DFT results

1. IrRhCo in Imm2: r²SCAN closest Rh–Ir contact distance 2.60 Å, closest Co–Ir contact distance 2.62 Å
2. Ag6Se2S in P42/mnm: r²SCAN closest Ag–S contact distance 2.42 Å, closest Ag–Se contact distance 2.46 Å
3. In2RhCaBa in P4/mmm: r²SCAN closest Rh–In contact distance 2.64 Å, closest Ca–Rh contact distance 2.65 Å, closest Ba–Ca contact distance 3.73 Å
4. RhNi3Y2As4 in P-4m2: r²SCAN closest Ni–As contact distance 2.30 Å, closest Rh–As contact distance 2.45 Å, closest Y–As contact distance 3.12 Å